Sn6SiO8 (P2_1, monoclinic); DFT (r2SCAN); ΔH_f: -1.7 eV per atom
thallium gallium diselenide (TlGaSe2) (I4/mcm, tetragonal); DFT (r2SCAN); ΔH_f: -0.7 eV per atom
InAgGeSe4 (I-4, tetragonal); hybrid DFT (HSE06); ΔH_f: -0.5 eV per atom
Ba2V5O9 (P4/mmm), no spin; DFT (r2SCAN); ΔH_f: -2.7 eV per atom
La2NBr (P6_3/mmc, hexagonal); DFT (r2SCAN); ΔH_f: -1.7 eV per atom
PdSr2O3 (Immm, orthorhombic); DFT (r2SCAN); ΔH_f: -2.3 eV per atom
CdGe2I6 (P-31m, trigonal); r2SCAN+rVV10; ΔH_f: -0.4 eV per atom
Mn4Li23NaCl32 (C2/m, monoclinic); r2SCAN+U; ΔH_f: -2.0 eV per atom
BiZr2Sc (Cmcm, orthorhombic); DFT (PBEsol); ΔH_f: -0.4 eV per atom
Ag3V4O12 (P2/c); DFT (r2SCAN); ΔH_f: -1.9 eV per atom
LiN2 (P6_3/mmc, hexagonal); r2SCAN+rVV10; ΔH_f: -0.3 eV per atom
Mo2SeS3 (P-6m2); r2SCAN+rVV10; ΔH_f: -0.9 eV per atom
aluminum tantalate (AlTaO4) (P2/c, monoclinic); DFT (r2SCAN); ΔH_f: -3.2 eV per atom
HgCu2SiSe3S (Cm, monoclinic); hybrid DFT (HSE06); ΔH_f: -0.4 eV per atom
holmium stannate pyrochlore; DFT (r2SCAN); ΔH_f: -2.9 eV per atom
Mo3InS3 (P6_3/m, hexagonal); DFT (r2SCAN); ΔH_f: -0.6 eV per atom
InBa2I (Cmcm, orthorhombic); r2SCAN+rVV10; ΔH_f: -1.1 eV per atom
MgSbF5 (P2_1/c, monoclinic); r2SCAN+rVV10; ΔH_f: -3.1 eV per atom
nickel diarsenide (NiAs2) (Pbca, orthorhombic); DFT (r2SCAN); ΔH_f: -0.3 eV per atom
In3AuSr (I4mm, tetragonal); DFT (r2SCAN); ΔH_f: -0.6 eV per atom
ScBiTe3 (P2_1/m, monoclinic); r2SCAN+rVV10; ΔH_f: -0.8 eV per atom
NaLuCl4 (Pbcn); DFT (r2SCAN); ΔH_f: -2.4 eV per atom
V7CrY8O32 (I-4, tetragonal); B3LYP; ΔH_f: -3.2 eV per atom
GaInMgTe4 (I-4, tetragonal); r2SCAN+rVV10; ΔH_f: -0.6 eV per atom